## amorphous In-Ga-O with In:Ga = 1:2, O atom (neighbours Ga at 1.78 Å (which has 4 O), Ga at 1.79 Å (4 O); 3.12 Å from the defect) at an O vacancy (charge +2; the missing O was bonded to 2 In and 1 Ga; nearest metals In at 2.2 Å, In at 2.3 Å, Ga at 2.8 Å, Ga at 3.3 Å and Ga at 3.5 Å), convolved with a 1 eV broadening function, energies calibrated on the observed peak of ZnO
r2SCAN with a full core hole results
remark: such values missed their lab check; a learned potential made the glass; includes a lasting rearrangement of the glass
O K-edge XANES onset energy at σ = 0.25 Mb: 531.93 eV
center of mass of the O K-edge XAS spectrum between 528 and 548 eV: 538.56 eV
E_peak (O K-edge XAS, peak 1 of 3): 534.4 eV
position of the 2nd of 3 oxygen K-edge absorption peaks: 537.5 eV
O K-edge photoabsorption peak location (no. 3 of 3): 546.6 eV

## the reactant complex of the gas-phase oxidative addition MoHCp(CO)2 + HCl → MoH2CpCl(CO)2, singlet
ωB97X-D3(BJ) results
d(Cl–H) for the bond broken by the reaction: 1.28 Å
Mayer bond order of the Cl–H bond broken in the reaction: 0.94
r_Mo–Cl (bond formed during the reaction): 2.58 Å
Mayer bond order (MBO) of the Mo–Cl bond created during the reaction: 0.38
r_Mo–H (bond formed during the reaction): 3.14 Å
Mayer bond order (MBO) of the Mo–H bond created during the reaction: 0.00

## O/Ir(111) at θ = 1/4 ML, fcc hollow sites, (2×2), band of the C-C stretch of CH bonded to two C and Ir (mixed with the bend of CH bonded to two C and Ir; the higher in wavenumber of 2 such; one mode per cell) at the reacting site after the step RuCp2 → Ru(C5H5)* + C5H5*, simulation cell of 1.0 nm²
r2SCAN+rVV10 results
remark: such values missed their lab check in r2SCAN+rVV10; the product may have lower forms
ω_harm: 1412 cm-1
harmonic wavenumber after deuteration (H → D): 1334 cm-1

## Mo((CH3)3CN)2(N(CH3)2)2 adsorbed on Mo(321) precovered with 7.8 O per nm², A = 1.67 nm²
r2SCAN+rVV10//rev-vdW-DF2 results
remark: the same calculation in rev-vdW-DF2 missed its lab check on clean surfaces; the layer rearranges into a higher form than its reference, and a lower one may exist; it may split as it lands
binding energy to the surface (negative if bound): -3.25 eV

## InP, Be_{In}-P_{In}, lowest-energy configuration for each charge state
HSE06 results
hydrostatic strain-induced shift in formation energy for charge state q = -1 at ΔV/V = -1.5%, with EF at the valence band maximum: -227 meV
hydrostatic strain-induced shift in formation energy for charge state q = -1 at ΔV/V = +1.5%, with EF at the valence band maximum: 209 meV
change in defect formation energy at -2% biaxial strain in the (001) plane, most favorable orientation, charge state -1, Fermi level at the VBM: -429 meV
change in defect formation energy at +2% biaxial strain in the (001) plane, most favorable orientation, charge state -1, Fermi level at the VBM: 47 meV
change in defect formation energy at -1% strain under uniaxial stress along [110] for charge state -1, most favorable orientation, Fermi level at the VBM: -178 meV
change in defect formation energy at +1% strain under uniaxial stress along [110] for charge state -1, most favorable orientation, Fermi level at the VBM: -61 meV

## the reaction Si3H8* → SiH3SiH2SiH2* + H* on Ni/Si-terminated NiSi(111) precovered with 8.6 CO per nm², 1.16 nm² cell
optB88-vdW//rev-vdW-DF2 results
remark: the same calculation in rev-vdW-DF2 missed its lab check on clean surfaces' barriers; the surface itself rearranges; the layer rearranges into a higher form than its reference, and a lower one may exist; the saddle is mainly another motion than the bond's breaking
forward barrier Ea,fwd, referenced to the adsorbed reactant: 1.19 eV
reverse barrier height, Eb,rev, from products at infinite separation on the surface: 1.61 eV
TS energy vs. gas-phase reactant: 0.57 eV

## Si–C bond cleavage in the low-k organosilicate cluster model Si(OSiH3)2(OH)–CH3 by OH⁻ with N(CH3)4⁺ in aqueous solution, 3 more waters included explicitly, 1 mol dm⁻³ etchant with its components already associated, proceeds associatively
PBE0-D3(BJ)/SMD//B3LYP-D4 results
remark: this method missed its lab check
reactant-complex free energy at 25 °C, referenced to the free reactants: -19.3 kJ/mol
Gibbs free energy change at 25 °C from the separated reactants to transition state 1 (Si-O bond-forming step): 55.2 kJ/mol
G_rel of the intermediate (adduct, 25 °C, separated reactants as reference): 30.4 kJ/mol
Gibbs energy at 25 °C of the second transition state, where the Si–C bond is cleaved and hydrogen is transferred, referenced to infinitely separated reactants: 127.5 kJ/mol
ΔG of the product complex vs. separated reactants (25 °C): -96.3 kJ/mol

## Cd–Te bond cleavage in Cd(OH)(H2O)2-TeH (a cluster model of CdTe) by HF in aqueous solution, with 3 extra explicit water molecules and 1 M etchant, route where the new group first attaches to the metal
ωB97M-V/C-PCM//B3LYP-D4 results
remark: this method missed its lab check; the change with temperature is unreliable; the metal has fewer neighbors than in many solids, so may react far more easily than its film; the metal may hold too few waters; ωB97M-V's barriers on metals are below measured ones
lg(k/s⁻¹) per bond from Eyring theory at 80 °C and c(etchant) = 1 mol/L: 2.7

## the aqueous cleavage of the Si-N bond of Si(OH)F2-NHSiH3 (a cluster model of silicon nitride) by HO2⁻ (keeping its O-O bond), 3 further explicit waters, etchant at 1 mol/L, associative path
PBE0-D3(BJ)/SMD//B3LYP-D4 results
remark: this method missed its lab check
reactant-complex free energy at 25 °C, referenced to the free reactants: -31.0 kJ/mol
Gibbs free energy change at 25 °C from the separated reactants to transition state 1 (Si-O bond-forming step): 15.1 kJ/mol
relative Gibbs energy of intermediate 1 (adduct, 25 °C, separated reactants = 0): -29.1 kJ/mol
ΔG(IM2) relative to isolated reactants (adduct, T = 25 °C): 1.2 kJ/mol
Gibbs free energy of TS3 (H transfer) relative to the separated reactants at 25 °C: 9.4 kJ/mol
Gibbs free energy change for forming the third intermediate (adduct) from the isolated reactants at 25 °C: 11.3 kJ/mol

## Co substituting for Ru at the coincidence interface of RuAl(110) with Si-terminated 3C-SiC(111), Γ = 1/1.64 atoms/nm², 13:20 interface supercell, twisted by 16.1°, SiC lattice strained 0.8% and -1.3%
RPBE results
remark: not checked against measurements; an idealized interface, with no sites tried inside the SiC
E_seg,min (from a substitutional site in bulk RuAl, negative if bound): -0.03 eV

## tantalum in place of an nickel atom in amorphous Ni55W45, mean across local environments, one per site
r2SCAN results
remark: not checked against measurements; a learned potential made the glass; only 2 sites gave a value; sites were chosen for an easy hop of the host's atom
binding energy to a neighboring Ni vacancy (positive = attractive): 0.11 eV

## gas-phase ion-pair formation e⁻ + Ru(NMe2)2 → Ru(NMe2)⁻ + NMe2⁺ (rearranged) + e⁻
B2GP-PLYP-D3(BJ)//ωB97X-D3(BJ) results
remark: not checked against measurements
0 K thermochemical limit for the reaction: 8.17 eV

## gaseous n-C5H12, name: pentane
binary-encounter-Bethe (BEB) theory on G0W0 levels//ωB97X-D3(BJ) results
remark: not checked against measurements
total electron-impact ionization cross section Q_ion(100 eV): 14.5 Å²
total electron-impact ionization cross section Q_ion(200 eV): 11.4 Å²
total electron-impact ionization cross section Q_ion(500 eV): 6.61 Å²
total electron-impact ionization cross section Q_ion(1000 eV): 3.99 Å²

## Ga2O3 in the amorphous phase, O atom (bonded to 3 Ga; 3.21 Å from the defect) at an O vacancy (charge +2; the missing O was bonded to 2 Ga; nearest metals Ga at 2.5 Å, Ga at 2.9 Å, Ga at 3.2 Å, Ga at 3.4 Å and Ga at 3.6 Å)
r2SCAN results
remark: not checked against measurements; a learned potential made the glass; includes a lasting rearrangement of the glass; without the cell's charged background, about 0.2 eV higher per unit of positive charge; with the core hole its sign may differ
initial-state O 1s core-level shift (CLS) from the mean O binding energy in the defect-free film: 0.31 eV
O 1s binding energy shift in the initial-state approximation, relative to the same atom without the defect: 0.44 eV

## clean m-HfO2(-111), O atom (in C12H10Co2O6; bonded to C; one of 3 alike) of reacted dicobalt hexacarbonyl tert-butylacetylene (rearranged), at a coverage of 0.76/nm²
HSE06 ΔSCF on r2SCAN+rVV10 geometries results
remark: not checked against measurements; other products may be lower; less sure, as electrons probably drifted into a level that the hole pulls down
core-level O 1s binding-energy shift (relative to O bonded to C in gaseous CCTBA): 0.11 eV

## Si-terminated C49-TiSi2(021) with Rh in place of one Si atom 5.4 Å below the surface, axes a < c < b
rev-vdW-DF2 results
remark: the real surface would probably be partly covered by its own adatoms
Rh height above the topmost atoms of the clean surface: -5.54 Å
off-site relaxation distance of rhodium: 0.34 Å
r(Rh–nearest Si): 2.42 Å
r(Rh–nearest Ti): 2.63 Å
QTAIM charge of Rh: -1.08 e
maximum atomic displacement d_max in the host: 0.25 Å

## Al2SbAs [#115], Fe_{Al}, ordered alloy, chemical potentials referenced to the elemental phases
r2SCAN+rVV10 with HSE06 band edges results
remark: not checked against measurements
formation energy with the Fermi level at midgap: 1.85 eV
most stable charge state with the Fermi level at midgap: 0.00 e

## amorphous Ga-Zn-O with Ga:Zn = 1:5, Zn atom (bonded to 4 O; 3.20 Å from the defect) at an O vacancy with one H 2.6 Å away (charge -1; as H on metal; the missing O was bonded to 1 Ga and 2 Zn; the metals nearest to the vacant site are Zn at 1.4 Å, Zn at 1.5 Å, Zn at 1.8 Å, Ga at 2.5 Å and Zn at 2.9 Å)
LAK on r2SCAN geometries results
remark: such values missed their lab check; a learned potential made the glass; it may ionize in a larger cell; metals trap two of the electrons, and in HSE06 such forms are almost never as stable as charge +1
nuclear quadrupole coupling constant C_Q of ⁶⁷Zn: 9.9 MHz

## unpassivated β-Si3N4(0001), reaction Hf(NMe2)3* → Hf(NMe2)2* + NMe2* (further dissociation; following Hf(NMe2)4 → Hf(NMe2)3* + NMe2*; the grafted Hf is bonded to one N of the surface), surface supercell of 1.50 nm²
RPBE//r2SCAN+rVV10 results
remark: not checked against measurements; a lower path may exist; other bonds change too
ΔE‡ (largest minimum-to-saddle-point energy rise): 2.81 eV

## cubic diamond (C), Al_{C}-Al_{C}, charge +1, spin 1/2, about Cs symmetry, nucleus: C with 3 C at 1.50 to 1.51 Å and 1 Al at 1.94 Å, with the most spin
PBEsol on HSE06 geometries results
isotropic HFCC for ¹³C: 41.9 MHz
anisotropic ¹³C HFC A_aniso (A∥ = A_iso + 2A_aniso): 30.1 MHz
net spin within the atom's Voronoi cell: 0.255 electrons

## bare Ag(111) substrate, ordered monolayer of the phosphonic acid C11H23O3P (R-PO(OH)2 → RPO3H* + ½ H2, R = undec-10-enyl), 3.47 × 10¹⁴ molecules/cm², 1 per cell
optB88-vdW on rev-vdW-DF2 geometries results
remark: not checked against measurements; noisy by about 0.05 eV
work function of the bare surface: 4.82 eV

## V2N [#162], Si_{V}, rich limits from the elemental reference phases or the onset of spontaneous vacancy formation, neglecting secondary compound phases
r2SCAN results
remark: not checked against measurements
solution energy of Si under V-rich conditions, relative to bulk Si: 2.73 eV
solution energy of Si under N-rich conditions, relative to bulk Si: 1.09 eV

## TaN [P-6m2], La migration by the vacancy mechanism, on Ta's site, paired with a vacancy of Ta
RPBE on r2SCAN geometries results
remark: the same calculation in r2SCAN missed its lab check; may not be converged with the cell's size; a structure wasn't relaxed in its final electronic state
activation energy for diffusion with a frozen-in vacancy concentration: 2.26 eV

## Si30B8O72 glass (a borosilicate with cation ratio B:Si = 4:15), one H2O molecule, at the minimum-energy site of one simulation cell, centre 2.04 Å from the closest atom of the guest-free glass, closest contact O···B = 1.63 Å
PBE0-D3(BJ) on r2SCAN+rVV10 geometries results
remark: not checked against measurements; the glass is a bond-switching model
solution energy (relative to the free gas, negative if bound): -0.76 eV